Computed values

According to DFT (r2SCAN), B2GaMg2Ru5 (No. 26) has a bulk modulus of 199 GPa.

According to DFT (r2SCAN), V4CrIr (Cmmm) has a bulk modulus of 187 GPa.

According to DFT (r2SCAN), La2Pd6Zn (P-3m1) has a bulk modulus of 115 GPa.

According to DFT (r2SCAN), Ti3Zn5 (Cmmm) has a bulk modulus of 109 GPa.

At the DFT (r2SCAN) level, AlCr2MnSe6 (No. 146) shows a bulk modulus of 79 GPa.

At the DFT (r2SCAN) level, La2Mg3Zn (No. 166) shows a bulk modulus of 41 GPa.

According to DFT (r2SCAN), Ge2LaY (No. 26) has a bulk modulus of 76 GPa.

At the DFT (r2SCAN) level, GaS8Zr5 (No. 12) shows a bulk modulus of 54 GPa.